amorphous SiO2 with 4.1 OH per nm², reaction O-[C3H9Si]* + Ta(NMe2)5 → O-Ta(NMe2)4* + [C3H9Si]NMe2 (Ta(NMe2)5 = pentakis(dimethylamido)tantalum) at a full inhibitor layer of (dimethylamino)trimethylsilane (bound by SiMe3(NMe2) + H* → SiC3H9* + C2H7N; 2.8 per nm²), less one molecule per cell,, 1.45 nm² cell, gas at 10 Pa / transition-state theory on HSE06-D3(BJ)//r2SCAN+rVV10 (remark: not checked against measurements; a higher saddle may lie on the way; one patch of a glass that a learned potential made; the slab has a lower form; with estimated vibrations) / log10 of the rate constant of the reaction from the adsorbed state in s⁻¹ (250 °C): -19.6
NH2/NH-terminated amorphous Si3N4 (4.3 NH2/nm², 4.3 NH/nm²), reaction RuO4 → RuO4* (in which the surface's Si-N bond parts) at a full inhibitor layer of trichloro(propyl)silane (bound by Si(nPr)Cl3 + H* → SiC3H7Cl2* + HCl; 2.6 per nm²), 1.16 nm² periodic slab, gas held at 10 Pa / transition-state theory on optB88-vdW//r2SCAN+rVV10 (remark: not checked against measurements; from a constrained structure, not a true saddle; its edge-sharing tetrahedra may be unusually reactive; its electronic state is in doubt; one patch of a glass that a learned potential made; the slab has a lower form; with estimated vibrations) / log10 of the rate constant of the reaction from the adsorbed state in s⁻¹ (250 °C): -27.0